DFT results

Compound & Symmetry & System & Method & Remark & Result \\
\hline
monoclinic AgZnNiF6 & C2/c, #15 & (011) surface plane, F termination above 2 F & r2SCAN+U & - & moment within spheres of topmost atoms (Ni) 1.65 μB; moment within spheres of topmost atoms (Ag) 0.53 μB \\
β-HgS & F-43m & N on S's site & r2SCAN+rVV10 with HSE06 band edges & - & transition level above valence band (+3/+2) 0.24 eV; transition level below conduction band (+3/+2) 0.15 eV \\
trigonal Co2Ga2Ge & P-3m1, #164 & (10-10) surface plane, a half-occupied layer of Ge termination above CoGa & r²SCAN & - & work function 4.68 eV \\
Au3ScO6 & P-1 & interstitial Sc & HSE & - & transition level above valence band (+3/+1) 1.31 eV; transition level below conduction band (+3/+1) 1.23 eV \\
zinc-blende GaAs & F-43m & Ga on As's site next to interstitial Li & HSE & - & net spin moment (charge 0) 1 μB; net spin moment (charge -1) 0 μB \\
CdZnTe2 & R3m & (01-18) surface, ending in Te over CdZnTe, from the bulk band edges & HSE & - & ionization energy 5.66 eV \\
CePtGe & Pmmn & neutral Pt vacancy, site 4e at 0.25 0.6 0.92, Pt-rich & r²SCAN & - & formation energy 2.30 eV \\
α-aluminum oxide & R-3c, #167 & C dopant on an Al site adjacent to an O vacancy (CAl–VO) & HSE & a lower state of C_Al–v_O(+4) may be missing; C_Al–v_O(+4) may not be converged; C_Al–v_O can rearrange into a lower defect & binding energy (positive if they attract) (Fermi level at the valence band's top) 0.04 eV \\
monoclinic copper fluoroborate & C2/m, #12 & (110) surface plane, F termination above F and B & r2SCAN+rVV10 & - & outer atoms move out from slab middle (F) 0.01 Å \\
LuFe0.5Ni0.5O3 & Pnma, #62 & random-alloy phase & r2SCAN+U & - & volume 10.7 Å³/atom \\
monoclinic Pr2Ni5B4 & C2/m, #12 & (001) surface plane, a half-occupied layer of Ni termination above Pr & r²SCAN & - & work function 2.63 eV \\
monoclinic Gd11Y5O24 & C2, #5 & (001) surface plane, GdO2 termination above O, 2 Y, O, GdO2, GdO3 and GdY, from the bulk band edges & r²SCAN & - & ionization energy 5.07 eV \\
Cr0.067Zn0.933Te & F-43m, #216 & random-alloy phase & r2SCAN+rVV10 & - & mean nearest neighbour distances (Zn–Te) 2.63 Å; mean nearest neighbour distances (Cr–Te) 2.69 Å \\
Zr0.1Hf0.9Se3 & P21/m, #11 & random-alloy phase & HSE & - & gaps to the conduction edge at other points (zone-boundary point k = (0.5, 0, −0.5)) 1.01 eV; gaps to the conduction edge at other points (zone-boundary point k = (0, 0, 0.5)) 1.34 eV \\
orthorhombic Ta2NbC3 & Immm, #71 & (103) surface plane, Ta2NbC3 termination above Ta2NbC3 & r²SCAN & - & outer atoms move out from slab middle (C) 0.06 Å; outer atoms move out from slab middle (Ta) -0.13 Å; outer atoms move out from slab middle (Nb) -0.13 Å \\
hexagonal Cs2NaC6N9 & P63/m, #176 & (21-30) surface plane, 0.5 N (out of 2 N) termination above C, N (out of CN2), 0.5 N (out of NaN), C, N (out of CN2), Cs, a half-occupied layer of N and C, from the bulk band edges & HSE & - & ionization energy 7.03 eV \\